{"formula": "corundum-type Ti2O3", "sg": "R-3c", "case": "+3% uniaxial strain along [1-100]", "xc": "MS2", "density of states N(E) averaged over approximately EF ± 0.2 eV [states/eV per atom]": 0.266}